Relaxed structures from a DFT study of these cases:
- H2O adsorbed on a full inhibitor layer of 1-hexyne (bound by BuCCH → C6H9* + ½ H2; 5.4 per nm²) on bare W(110)
- the reaction C6H9* + H2O → BuCCH + OH* at a full inhibitor layer of 1-hexyne (bound by BuCCH → C6H9* + ½ H2; 5.4 per nm²) on bare W(110)

They can include metastable forms and reference structures, such as a clean host or a free molecule. Learned potentials proposed many of the starting structures, and made any amorphous part.

A slab (C42H64OW84), relaxed in r2SCAN+rVV10 with the first 42 atoms held:
191
Lattice="12.9382 0 0 -5.9863 11.47 0 0 0 30" pbc="T T F"
W 3.862 0.273 6
W 11.586 0.819 6
W 6.373 1.365 6
W 1.159 1.912 6
W 8.883 2.458 6
W 3.669 3.004 6
W -1.545 3.55 6
W 6.179 4.096 6
W 0.965 4.643 6
W 8.69 5.189 6
W 3.476 5.735 6
W -1.738 6.281 6
W 5.986 6.827 6
W 0.772 7.374 6
W 8.497 7.92 6
W 3.283 8.466 6
W -1.931 9.012 6
W 5.793 9.558 6
W 0.579 10.104 6
W -4.635 10.651 6
W 3.09 11.197 6
W 0 0 8.235
W 7.724 0.546 8.235
W 2.51 1.092 8.235
W 10.235 1.639 8.235
W 5.021 2.185 8.235
W -0.193 2.731 8.235
W 7.531 3.277 8.235
W 2.317 3.823 8.235
W 10.042 4.37 8.235
W 4.828 4.916 8.235
W -0.386 5.462 8.235
W 7.338 6.008 8.235
W 2.124 6.554 8.235
W -3.09 7.101 8.235
W 4.635 7.647 8.235
W -0.579 8.193 8.235
W 7.145 8.739 8.235
W 1.931 9.285 8.235
W -3.283 9.832 8.235
W 4.441 10.378 8.235
W -0.772 10.924 8.235
W 6.177 4.104 10.438
W 0.968 4.632 10.439
W 6.001 6.81 10.443
W 3.309 8.458 10.434
W 5.787 9.563 10.449
W 0.579 10.1 10.445
W 3.847 0.274 10.457
W 11.586 0.818 10.456
W 6.364 1.359 10.502
W 1.143 1.928 10.456
W 8.883 2.457 10.484
W 3.655 2.996 10.502
W -1.562 3.56 10.454
W 8.7 5.195 10.525
W 3.481 5.727 10.478
W -1.735 6.282 10.473
W 0.782 7.372 10.491
W 8.489 7.932 10.476
W -1.934 9.012 10.541
W -4.627 10.663 10.514
W 3.083 11.184 10.489
W 5.043 2.197 12.612
W -0.166 2.748 12.589
W 2.106 6.568 12.617
W 4.623 7.611 12.603
W 7.13 8.731 12.649
W 7.718 0.506 12.749
W 2.526 1.133 12.746
W 10.223 1.604 12.679
W 7.51 3.246 12.688
W 2.319 3.856 12.721
W 4.815 4.898 12.674
W -0.376 5.462 12.656
W 7.242 5.948 12.676
W -0.584 8.141 12.749
W 1.928 9.282 12.676
W 4.504 10.389 12.673
W -0.75 10.933 12.72
W 6.924 11.462 12.696
W 10.058 4.28 12.758
W -3.098 7.076 12.808
W -3.345 9.81 12.779
C 0.703 1.328 13.984
C 8.524 1.867 13.986
C -2.049 5.59 13.999
C 7.996 7.255 13.972
C 3.739 9.046 13.952
C 0.218 9.447 14.011
C -2.512 11.122 14.016
C 4.198 0.836 14.219
C 3.013 7.86 14.187
C 1.342 2.545 14.276
C 9.196 3.056 14.327
C -1.353 6.767 14.306
C -4.247 8.436 14.298
C 0.982 10.581 14.314
O 3.7 4.325 14.37
H 3.486 5.078 14.934
H 2.147 6.409 15.538
H 4.791 6.456 15.518
C 4.559 1.391 15.59
H 4.444 2.481 15.587
H 1.251 4.182 15.644
C 2.8 7.296 15.584
H 7.223 10.347 15.629
C 1.424 3.099 15.693
C -1.085 7.214 15.737
H 2.532 10.609 15.739
C 1.469 10.892 15.727
H 5.62 1.203 15.776
C 9.318 3.557 15.758
H 9.014 4.608 15.753
H 0 7.298 15.848
C -4.179 8.847 15.769
H 7.46 0.5 15.881
H -1.466 8.232 15.859
H -3.376 9.565 15.933
H 10.379 3.562 16.028
H 6.625 8.734 15.957
H 2.439 2.981 16.081
C 4.133 6.95 16.249
H 2.257 8.026 16.192
C 7.425 9.44 16.213
H -0.594 2.605 16.253
H -3.968 7.951 16.366
H 2.666 0.94 16.531
H 7.477 2.725 16.519
H 4.648 7.885 16.491
C 3.731 0.776 16.715
H 0.58 1.398 16.714
C 0.42 2.481 16.656
H -1.239 5.308 16.737
H 0.718 9.13 16.738
H -2.125 11.159 16.7
C 8.527 2.819 16.829
H -2.72 6.239 16.759
C -1.632 6.326 16.843
H 8.915 1.801 16.95
C 0.754 10.213 16.886
H -0.289 10.537 16.928
H 5.873 5.011 17.215
H 3.387 5.199 17.265
C 4.01 6.076 17.491
H 5.683 11.132 17.517
C 7.36 9.766 17.698
H 5.223 9.483 17.931
H -4.825 10.526 17.937
C 0.511 3.098 18.045
H 0.286 4.17 17.98
H 8.162 4.564 18.018
C 5.376 5.614 17.982
C 4.129 1.319 18.08
H 4.007 2.41 18.088
C 5.976 10.258 18.105
H 5.199 1.135 18.236
C 8.605 3.571 18.153
H 6.024 6.468 18.198
C -1.256 6.897 18.206
H -1.573 7.947 18.248
H 2.486 10.183 18.156
C 1.45 10.54 18.202
H 7.501 0.159 18.304
H 3.483 6.624 18.281
H -0.162 6.912 18.291
H 7.626 8.878 18.285
H 1.546 3.031 18.402
H 9.657 3.747 18.399
H 11.482 2.457 18.696
H 5.305 5.012 18.89
C -0.42 2.429 19.046
H 2.264 0.923 19.115
H 6.872 2.661 19.09
C 3.328 0.697 19.216
H -0.155 1.378 19.18
H 5.933 10.53 19.162
H -2.555 11.079 19.213
C 7.925 2.858 19.312
H -2.945 6.146 19.336
H -1.534 5.092 19.379
C -1.854 6.137 19.38
H 0.718 8.864 19.371
C 0.753 9.955 19.421
H 8.405 1.898 19.519
H -0.277 10.314 19.492
H -0.382 2.912 20.024
H 3.658 1.063 20.19
H 7.967 3.453 20.227
H -1.553 6.577 20.333
H 1.266 10.23 20.345
